Task: estimate the r2SCAN+rVV10 result for a 2-atom Cu cluster on α-cristobalite SiO2(101) with 4.9 F per nm² (lowest flat-lying form).
Answer: shortest Cu-Cu distance in the cluster 2.18 angstrom, distance to the nearest surface F atom 2.21 angstrom, Bader net charge on the supported cluster (positive = electron-deficient) 0.09 e, cluster-projected net spin moment, Hirshfeld scheme 0.0 Bohr magnetons and E_adh (vs. isolated cluster at its as-adsorbed geometry, positive if bound) 0.55 eV